Calculations on *CH2CH(CH)O → *CHCH(CH)O + *H over Rh(100) with rev-vdW-DF2 (remark: not checked against measurements) yield a Δ_rE for separately adsorbed species of 0.09 eV.